According to HSE, TiPb2O4 (P42/mbc) has a theoretical least direct gap of 2.71 eV and a theoretical band gap with spin-orbit coupling of 2.48 eV.

At the r²SCAN level, Cu17IrP9 (I-4m2) shows a shear modulus of 51 GPa and a Young's modulus of 136 GPa.

According to r²SCAN, the (10-10) RuSi15C16 surface (P3m1) has a surface energy of 2.4 J/m².

According to r²SCAN, Rb4Nb4SbO24B7 (P1) has a volume of 14 Å³ per atom.

At the HSEsol level, Al2Zn2Se5 (Cc) shows a formation energy of -0.9 eV per atom.

At the r²SCAN level, the (10-10) InPt surface (P63/mmc) shows an adsorption energy of H by r2SCAN of -0.40 eV, an adsorption energy of S by r2SCAN of -0.09 eV and an adsorption energy of H less that of S by r2SCAN of -0.31 eV.

At the HSE level, ZnPt (F-43m) shows a theoretical band gap of 0.0 eV.

At the r²SCAN+U level, Ti11PtO24 (Pmm2) shows a density of 4.41 g/cm³.

At the the study of doping limits (r²SCAN, against HSE06's band edges) level, Ba3O4 (Cmcm) shows a p-type doping limit above the valence-band top of 0.09 eV.

According to r²SCAN, Mg2Ni3P (R-3m) has a volume of 13 Å³ per atom.

At the r²SCAN level, the (111) surface of chalcopyrite CuGaSe2 (I-42d) (remark: may be polar) shows a surface energy of 0.6 J/m².

At the HSEsol level, Ba24In15SbP32 (P1) shows a theoretical band gap of 1.2 eV.